{"formula": "a-Al2O3 with a surface OH coverage of 7.2 per nm²", "case": "reaction [C2H5S]* + Mo(CO)6 → [C2H5S]Mo(CO)5* + CO at a full inhibitor layer of ethanethiol (bound by EtSH + OH* → C2H5S* + H2O; 4.5 per nm²), at a gas pressure of 10 Pa, in a 1.11 nm² simulation cell", "xc": "transition-state theory on ωB97M-V//r2SCAN+rVV10", "remark": "not checked against measurements; one patch of a glass that a learned potential made; the slab has a lower form; with estimated vibrations", "Arrhenius Ea of the reaction from the adsorbed state at 250 °C [eV]": 1.20, "log10 k_fwd (k_fwd in s⁻¹, adsorbed reactant) at 250 °C": 1.2, "log10 kr (reverse reaction, kr in s⁻¹) at 250 °C": 7.0, "log10 of the reactive sticking coefficient at 250 °C": -10.9}
{"formula": "amorphous HfO2 with 6.7 OH per nm²", "case": "reaction O-H* + HfCp(NMe2)3 → O-Hf(C5H5)(NMe2)2* + HNMe2 (HfCp(NMe2)3 = (cyclopentadienyl)tris(dimethylamido)hafnium) at a full inhibitor layer of hexafluoroacetylacetone (enol) (bound by Hhfac + OH* → C5HO2F6* + H2O; 2.5 per nm²), less one molecule per cell,, 1.19 nm² cell, gas at 10 Pa", "xc": "transition-state theory on rev-vdW-DF2//r2SCAN+rVV10", "remark": "not checked against measurements; from a constrained structure, not a true saddle; one patch of a glass that a learned potential made; the reference layer relaxed to a lower form; with estimated vibrations", "Arrhenius Ea of the reaction from the adsorbed state at 250 °C [eV]": 1.09, "log10 k_fwd (k_fwd in s⁻¹, adsorbed reactant) at 250 °C": -2.4, "log10 kr (reverse reaction, kr in s⁻¹) at 250 °C": 5.0, "log10 of the reactive sticking coefficient at 250 °C": -14.8}
{"formula": "clean W(110)", "case": "reaction Ru(tmm)(CO)3 → C7H5O3Ru* + H* (by C-H scission; Ru(tmm)(CO)3 = tricarbonyl(trimethylenemethane)ruthenium) at a full inhibitor layer of pyridine (bound by pyridine → C5H4N* + ½ H2; 4.7 per nm²), less one molecule per cell,, at a gas pressure of 10 Pa, in a 1.48 nm² simulation cell", "xc": "transition-state theory on rev-vdW-DF2//r2SCAN+rVV10", "remark": "not checked against measurements; from a constrained structure, not a true saddle; the inhibitors move aside, over an unknown barrier; the top may be a constrained point on the way into the layer; with estimated vibrations", "Arrhenius Ea of the reaction from the adsorbed state at 250 °C [eV]": 0.83, "log10 k_fwd (k_fwd in s⁻¹, adsorbed reactant) at 250 °C": 2.5, "log10 kr (reverse reaction, kr in s⁻¹) at 250 °C": 1.9, "log10 of the reactive sticking coefficient at 250 °C": -9.7}
{"formula": "a-SiO2 with a surface OH coverage of 4.1 per nm²", "case": "reaction Ru(chd)(CO)3 → Ru(chd)(CO)2* + CO (Ru(chd)(CO)3 = tricarbonyl(1,3-cyclohexadiene)ruthenium) at a full inhibitor layer of acetic acid (bound by AcOH + OH* → C2H3O2* + H2O; 3.4 per nm²), at a gas pressure of 10 Pa, in a 1.45 nm² simulation cell", "xc": "transition-state theory on HSE06-D3(BJ)//r2SCAN+rVV10", "remark": "not checked against measurements; one patch of a glass that a learned potential made; the slab has a lower form; with estimated vibrations", "Arrhenius Ea of the reaction from the adsorbed state at 250 °C [eV]": 1.62, "log10 k_fwd (k_fwd in s⁻¹, adsorbed reactant) at 250 °C": -1.6, "log10 kr (reverse reaction, kr in s⁻¹) at 250 °C": 10.6, "Arrhenius desorption energy E_des of the gaseous product, T = 250 °C [eV]": 0.26, "log10 k_des (k_des in s⁻¹) for the gaseous product at 250 °C": 11.0, "log10 of the reactive sticking coefficient at 250 °C": -13.7}
{"formula": "a-Si3N4 with 4.3 F/nm² and 4.3 NH/nm²", "case": "reaction N-H* + SiMe3(NMe2) → N-SiMe3* + HNMe2 (SiMe3(NMe2) = (dimethylamino)trimethylsilane), at a gas pressure of 10 Pa, in a 1.16 nm² simulation cell", "xc": "transition-state theory on optB88-vdW//r2SCAN+rVV10", "remark": "r2SCAN+rVV10 missed its lab check on sticking probabilities; its edge-sharing tetrahedra may be unusually reactive; one patch of a glass that a learned potential made; the slab has a lower form", "Arrhenius Ea of the reaction from the adsorbed state at 250 °C [eV]": 1.18, "log10 k_fwd (k_fwd in s⁻¹, adsorbed reactant) at 250 °C": 0.3, "log10 kr (reverse reaction, kr in s⁻¹) at 250 °C": -2.8, "log10 of the reactive sticking coefficient at 250 °C": -10.0}
{"formula": "clean Ru(0001)", "case": "reaction Ru(chd)(CO)3 → C9H7O3Ru* + H* (by C-H scission; Ru(chd)(CO)3 = tricarbonyl(1,3-cyclohexadiene)ruthenium) at a full inhibitor layer of bis(dimethylamino)dimethylsilane (bound by SiMe2(NMe2)2 → SiC6H17N2* + ½ H2; 1.9 per nm²), at a gas pressure of 10 Pa, in a 1.57 nm² simulation cell", "xc": "transition-state theory on rev-vdW-DF2//r2SCAN+rVV10", "remark": "not checked against measurements; an unconfirmed saddle; the inhibitors move aside, over an unknown barrier; with estimated vibrations", "Arrhenius Ea of the reaction from the adsorbed state at 250 °C [eV]": 0.98, "log10 k_fwd (k_fwd in s⁻¹, adsorbed reactant) at 250 °C": 0.8, "log10 of the reactive sticking coefficient at 250 °C": -13.7}
{"formula": "clean TiN (100) facet", "case": "reaction [C4H9S]* + Ru(dmbd)(CO)3 → [C4H9S]Ru(dmbd)(CO)2* + CO (Ru(dmbd)(CO)3 = tricarbonyl(2,3-dimethylbutadiene)ruthenium) at a full inhibitor layer of butanethiol (bound by BuSH → C4H9S* + ½ H2; 5.6 per nm²), less one molecule per cell,, at a gas pressure of 10 Pa, in a 1.78 nm² simulation cell", "xc": "transition-state theory on rev-vdW-DF2//r2SCAN+rVV10", "remark": "not checked against measurements; from a constrained structure, not a true saddle; its electronic state is in doubt; the reference layer relaxed to a lower form; with estimated vibrations", "Arrhenius Ea of the reaction from the adsorbed state at 250 °C [eV]": 2.93, "log10 k_fwd (k_fwd in s⁻¹, adsorbed reactant) at 250 °C": -17.1}
{"formula": "bare Cu(111)", "case": "reaction Ru(tmm)(CO)3 → Ru(tmm)(CO)2* + CO* (Ru(tmm)(CO)3 = tricarbonyl(trimethylenemethane)ruthenium) at a full inhibitor layer of iodoethane (bound by EtI → C2H5* + I*; 2.7 per nm²), 1.48 nm² cell, gas at 10 Pa", "xc": "transition-state theory on rev-vdW-DF2//r2SCAN+rVV10", "remark": "not checked against measurements; from a constrained structure, not a true saddle; with estimated vibrations", "Arrhenius Ea of the reaction from the adsorbed state at 250 °C [eV]": 1.38, "log10 k_fwd (k_fwd in s⁻¹, adsorbed reactant) at 250 °C": -0.2, "log10 kr (reverse reaction, kr in s⁻¹) at 250 °C": 4.8, "log₁₀ of the forward reaction rate per surface site (s⁻¹) at 250 °C, back reaction ignored": -11.3}